DFT results

Formula; Symmetry; Case; Functional; Result; lab value
Zn2Au2YMg; #164; Ga_Zn, 1 of 12 replaced; r²SCAN; "unit cell dimension a 4.459 Å; unit-cell parameter c 6.595 Å; average distance from the dopant site to its 10 nearest neighbors 2.921 Å; relative change in mean atomic volume 0.126 %"; -
PdRbCsSe2; #44; -; r²SCAN; "unit cell dimension a 3.836 Å; cell length b 7.809 Å; unit-cell parameter c 10.45 Å; calculated density 5.123 g cm⁻³; average nearest-neighbour interatomic distance 2.937 Å; shortest interatomic distance d_min 2.511 Å"; -
melilite-type Y2Be2SiO7; -; -; r²SCAN; "unit cell dimension a 7.285 Å; unit-cell parameter c 4.753 Å"; a = 7.283, c = 4.755 Å (X-ray diffraction)
CrSi4P4; #1; -; PBEsol; "unit cell dimension a 4.931 Å; cell length b 5.616 Å; unit-cell parameter c 6.155 Å"; -